Computed values

Calculations on HoNiC2 (Amm2, no. 38) with r²SCAN yield a Ho 5d projected DOS at the Fermi level (states/eV per Ho atom) of 0.39, a Ni 3d projected DOS at the Fermi level (states/eV per Ni atom) of 0.28 and a C 2p projected DOS at the Fermi level (states/eV per C atom) of 0.14.

Calculations on Tl3BiPu2Se6 (C2/m) with r2SCAN+rVV10 yield a formation energy from the elements of -1.10 eV/atom.